DFT results

Ta substituting for Ti at the coherent interface of C54 TiSi2(001) with O-terminated α-quartz SiO2(0001), one solute atom per 0.59 nm², matched at 1:1 surface cells, rotated by 0.1°, SiO2 strained by -2.9% and -3.4%, with a the shortest axis and c the longest | r²SCAN (remark: not checked against measurements; an idealized interface, with no sites tried inside the SiO2; the host has moments that may be an artifact; the conductor would break within itself first; the fracture surfaces are metastable; the bare oxygen-rich face may have a lower form) | free surface segregation energy, bulk TiSi2 substitutional site → TiSi2 fracture surface (negative when surface-bound): 0.11 eV